Computed values

A neutral Sn monovacancy (9-fold site) in hexagonal LaIr6Sn4 (space group P-6m2) (33-atom cell, from the pure elements) was studied in r2SCAN, where its defect formation energy equals 1.9 eV.
Within r2SCAN+SOC, the (100) surface of Cd5S2Te3 (space group Imm2) (6.6 Å film) (remark: doubtful: it includes the strain energy of another functional's geometry) is found to have an E_surf of 0.3 J/m2.
Within WC, the (110) zinc-blende InP surface (6.2 Å film) is found to have a theoretical direct gap Eg,dir of 1.004 eV. When bulk InP (cubic (-43m), F-43m) is measured, the band gap is 1.35 eV.
Within LDA, a neutral Ag-on-Ca antisite in CaYAgCu (space group F-43m) (32-atom cell) is found to have a DOS near EF (about ±0.4 eV) of 0.720 states/eV per atom.